Computed values

1. decomposition of the RuI adsorbate to Ru and I adatoms on ruthenium (0001): rev-vdW-DF2 (remark: an earlier saddle may be higher) stretched Ru-I bond length in the TS geometry (bond breaking) 3.01 Å, magnitude of the imaginary frequency at the transition state in the rigid-slab approximation 34 cm^-1, q_Bader(ads) at the TS -0.20 e, ZPE(TS) − ZPE(reactant state) 0.00 eV